Computed values

When N on O's site next to Y on Hf's site in HfO2 (space group Pca21) (charge +1, at a 3-fold site of O, C1 symmetry) is calculated with RPBE at r2SCAN's lattice, the d(N–O) at the defect is 1.391 Å.